cubic nickel disilicide [Fm-3m, #225] was studied in TPSS, where its density of states within about 0.2 eV of the Fermi level equals 0.304 states/eV per atom and its mean Fermi velocity equals 6.513 10⁵ m/s.
Within DFT-PBE, rhombohedral SnSi4C5 [R3m, #160] ([1-100], [0001] shear strain component = +2.25%) is found to have an electron effective mass of 0.39 electron masses.
Within DFT-PBE, rhombohedral Al3In2As4Sb [R3m, #160] (-0.8% [11-20] uniaxial strain) is found to have a theoretical smallest direct gap of 0.320 eV.
Within DFT (LDA), hexagonal Nb3TaC4 [P-6m2, #187] is found to have a formation energy of -0.46 eV per atom.